Calculated properties

amorphous InGaZnO4, O atom (bonded to 2 In and 1 Zn; to 3 In and 1 Zn without the defect; 3.85 Å from the defect) at an O vacancy holding one H (charge -1; as H on metal; the missing O was bonded to 1 In, 1 Ga and 1 Zn; nearest metals Ga at 1.4 Å, In at 1.7 Å, Zn at 2.2 Å, Zn at 3.3 Å and In at 3.5 Å) by HSE06 on r2SCAN geometries (remark: such values missed their lab check; a learned potential made the glass; metals trap two of the electrons, and in HSE06 such forms are almost never as stable as charge +1) -> ¹⁷O quadrupolar coupling constant C_Q 4.31 MHz
*CH$_{2}$CO → *CH$_{2}$C + *O over Ru(0001) by r2SCAN+rVV10//rev-vdW-DF2 (remark: not checked against measurements) -> reaction energy relative to isolated adsorbed species, without coadsorbate interactions -1.22 eV
amorphous SiO$_{2}$ with a methylated surface, used as a model of SiOCH, having 2.8 Si-CH$_{3}$ and 1.4 OH per square nanometer, inhibitor layer of phenylphosphonic acid (bound by PhPO3H2 + OH* → PC6H6O3* + H2O), 1.45 nm² supercell by rev-vdW-DF2//r2SCAN+rVV10 (remark: r2SCAN+rVV10 missed its lab check on layers' densities and losses; another form might fill its gaps; one patch of a glass that a learned potential made; the slab may have a lower form; this layer may not form) -> mean reaction energy of the molecules added between 0 and 0.7 per nm² -0.53 eV, mean reaction energy of the molecules added between 0.7 and 1.4 per nm² 0.45 eV
β-Si$_{3}$N$_{4}$, point defect $\mathrm{In_{Si}}$, net charge -3, off-centre In in the optimised geometry, akin to an interstitial with an adjacent vacancy by r2SCAN -> off-center displacement of In 1.92 Å
SiH2(NEt2)2 adsorbed on bare Si(100), with buckled dimers (p(2×2)), coverage 0.42 per nm², reacted: split into SiC4H12N (on Si) and C4H10N (on Si), 1 Si-N bond opened by HSE06-D3//r2SCAN+rVV10 (remark: the same calculation in r2SCAN+rVV10 missed its lab check; other products may be lower) -> E$_{ads}$ for reactive adsorption from the gas phase (negative if exothermic) -3.39 eV
bare copper(111), MoCl5 adsorbed, at a gas pressure of 10 Pa, in a 0.88 nm² simulation cell by transition-state theory on optB88-vdW//r2SCAN+rVV10 (remark: not checked against measurements) -> log10 of the equilibrium fractional coverage of the molecular (non-dissociated) precursor state at 250 °C, ignoring its reactions 0.0
formation of AlH$_{3}$* and N(CH$_{3}$)$_{3}$* from AlH$_{3}$(N(CH$_{3}$)$_{3}$)* on the (110)-oriented Mo surface by harmonic transition-state theory on RPBE//rev-vdW-DF2 (remark: the barrier may be too low, as DFT didn't follow the whole path; it probably has a faster way to split) -> log10 k$_{f}$(200 °C) in s⁻¹ -2.0, log10 k$_{f}$(300 °C) in s⁻¹ 0.6, log10 k$_{f}$(400 °C) in s⁻¹ 2.4, log10 of the site-normalized backward rate constant in s⁻¹ at unit coverages, 300 °C 7.0, log10 of the reactive sticking probability at 300 °C 0.0
initially bare amorphous HfO$_{2}$ surface at an adsorbed HCl coverage of 5.0 nm⁻², 1.20 nm² surface cell by r2SCAN+rVV10 (remark: a rebuilt layer, which a real surface needn't reach; one patch of a glass that a learned potential made) -> vacuum potential energy step change from the unmodified surface, relative to the deep-slab potential 0.32 eV
bcc Ta, point defect $\mathrm{Co_{Ta}}$ by PBEsol -> solute local moment 0.0 μB, ΔM$_{tot}$ (defective minus pristine cell) 0.0 μB